Calculated properties

- CoNiSi₄ (cobalt nickel silicide) in P4/mmm, tetragonal, under biaxial strain of +1% in the (001) plane: PBEsol lowest optical phonon at the zone centre (negative if imaginary) 177.1 cm⁻¹
- Pb₂HfTiO₆ (lead hafnium titanium oxide) in Amm2, orthorhombic: PBEsol lowest optical phonon at the zone centre (negative if imaginary) -61.13 cm⁻¹
- KLiTe (potassium lithium telluride) in P4/nmm, tetragonal, under biaxial strain of +1% in the (001) plane: PBE lowest optical phonon at the zone centre (negative if imaginary) 67.82 cm⁻¹
- L10 FeNi in P4/mmm, tetragonal, at 3 GPa: EAM (force field) lowest optical phonon at the zone centre (negative if imaginary) 387.8 cm⁻¹